Calculated properties

RuPdSi4 [R-3m], neutral Ru vacancy, 24-atom cell, from the pure elements by r²SCAN (remark: doubtful: it includes the strain energy of another functional's geometry) → ΔE$_f$ 2.34 eV
Co2ZrSi2 [I4/mmm], (100) surface, 5.6 Å film by rev-vdW-DF2 → electron work function 4.70 eV